formula, case, functional, remark, "energy of the transition state less that on the clean surface, both relative to the gas [eV]"
bond-breaking step CH3CH2I* → CH2CH2I* + hydrogen adatom on molybdenum (110) with a preadsorbed CO density of 10.7 nm⁻², 1.12 nm² of surface per periodic cell, RPBE//rev-vdW-DF2, "the barrier may be too high, as the path starts above the reactants' lowest state; the clean surface's value is doubtful; further bonds break past the saddle; the top lies below the separated reactants or products", 3.43
the reaction N2H4* → 2 NH2* on Ir(211) precovered with 1.6 (Cp) per nm², 1.82 nm² cell, r2SCAN+rVV10//rev-vdW-DF2, the same calculation in rev-vdW-DF2 missed its lab check on clean surfaces' barriers; the clean surface's cell may differ in width, 0.45
Rh(CH2CHCH2)(CO)2* + O* → Rh(CH2CHCH2)(CO)* + CO2* over Rh(111) at an O precoverage of 7.9 per nm², 1.01 nm² of surface per periodic cell, optB88-vdW//rev-vdW-DF2, "the same calculation in rev-vdW-DF2 missed its lab check on clean surfaces' barriers; the layer rearranges into a higher form than its reference, and a lower one may exist; the search may have missed a lower arrangement of the layer; the clean surface's value is doubtful", 1.96
β-H elimination from adsorbed CpRu(CO)2(C2H5) to CpRu(CO)2(C2H4)* + H* on Ru(10-15) precovered with 4.1 C2H5/nm², 1.69 nm² of surface per periodic cell, RPBE//rev-vdW-DF2, it binds differently on the clean surface, 1.75